Calculated properties

* cubic Cs2ZrF6 in No. 225: r2SCAN crystal density 3.97 g/cc, ΔE vs. competing phases 35 meV per atom, energy of cohesion 5.03 eV atom⁻¹
* tetragonal CeRuN2 in No. 123: r2SCAN heat of formation -0.9 eV atom⁻¹
* Tm2Cd2Zn15 in R-3m: r2SCAN (remark: 4f moments left out) net magnetization 0.0 μB/atom
* hexagonal Sc2CO in No. 194: r2SCAN heat of formation -2.0 eV atom⁻¹